Computed values

Cu2HgSiSe2S2 (Fmm2) / DFT (r2SCAN) / highest polar longitudinal optical phonon frequency: 493 cm^-1
RhMgF6 (R-3) / PBEsol+U / highest polar longitudinal optical phonon frequency: 670 cm^-1
Ca2SrAs2 (P-3m1) / r²SCAN and r²SCAN+rVV10 / highest polar longitudinal optical phonon frequency: 255 cm^-1
AuLaOTe (Cmme) / DFT (r2SCAN) / highest polar longitudinal optical phonon frequency: 496 cm^-1
β-lead(II) oxide (Pbcm) / r²SCAN and r²SCAN+rVV10 / highest polar longitudinal optical phonon frequency: 534 cm^-1
CsCl-type CsBr (Pm-3m) / r²SCAN and r²SCAN+rVV10 / highest polar longitudinal optical phonon frequency: 116 cm^-1 [measured: zone-centre LO phonon 113 cm⁻¹ (CsCl type)]
AlInMgO4 (P4_122) / DFT (r2SCAN) / highest polar longitudinal optical phonon frequency: 762 cm^-1
LiCeP4O12 (C2/c) / r²SCAN+U and HSE06 / highest polar longitudinal optical phonon frequency: 1332 cm^-1
Ba3Si2P4 (C2/c) / r²SCAN and r²SCAN+rVV10 / highest polar longitudinal optical phonon frequency: 475 cm^-1
ZnAg2SiTe4 (I-42m) / r²SCAN and r²SCAN+rVV10 / highest polar longitudinal optical phonon frequency: 355 cm^-1
ZnCu2SiTeS3 (Cm) / DFT (r2SCAN) / highest polar longitudinal optical phonon frequency: 501 cm^-1
BaSrTi2N4 (P4mm) / DFT (r2SCAN) / highest polar longitudinal optical phonon frequency: 836 cm^-1